At the DFT (r2SCAN) level, GeHfO$_4$ (space group Cmmm) shows a mean electron effective mass of 0.37 m_e.